{"compound": "LaFClI", "space_group": "R3m", "system": "(0001) biaxial strain, ε = -0.75%", "method": "HSE06+D3", "strain component in the direction normal to (0001) [%]": 0.554}